{"formula": "a free-standing (010) film of 6 cation layers cut from polar orthorhombic (Pca21) Hf0.5Zr0.5O2", "case": "polar axis c, Hf and Zr in alternate planes, with 2 × (O added as a peroxide) on each face per 27 Å² cell", "xc": "LDA on r2SCAN+rVV10 geometries", "remark": "not checked against measurements", "surface energy (mean of both faces, relative to the crystal and free O2 at 0 K) [J m-2]": 1.73, "formation energy relative to monoclinic P21/c bulk and gas-phase O₂ at 0 K [meV per cation]": 520.4, "parent bulk phase energy with the monoclinic (P21/c) bulk set to zero [meV per cation]": 43.3, "E_ads per O bound as peroxide (vs. bare film + O₂, negative if favorable) [eV]": -0.247, "magnitude of the vacuum-level step across the film [eV]": 0.01}